Computed values

At the DFT (PBEsol) level, BaHfAs2 [R-3m, #166] shows a bulk modulus of 70 GPa.
At the PET-OMat-S (machine-learned potential) level, Co4AgAl5 [P4/mmm, #123] shows a bulk modulus of 144 GPa.
According to PET-OMat-S (machine-learned potential), ordered YSc2PAs1.5Sb0.5 [Cm, #8] has a bulk modulus of 78 GPa.
At the rVV10 level, NbAsSe5 [P21/m] shows a bulk modulus of 36 GPa.
According to DFT (PBEsol), HfNiAuAl [P-3m1, #164] has a bulk modulus of 162 GPa.
At the SevenNet-l3i5 (machine-learned potential) level, YScSi [I4/mmm] shows a bulk modulus of 77 GPa.
At the MACE-MPA-0 (machine-learned potential) level, Co3Pt [I4/mmm] shows a bulk modulus of 221 GPa.
According to PET-OMat-S (machine-learned potential), BaCo2F6 [P-31m, #162] has a bulk modulus of 61 GPa.